DFT results

PBE gives Pb7GeO8 in Cm a calculated minimum direct energy gap of 1.134 eV.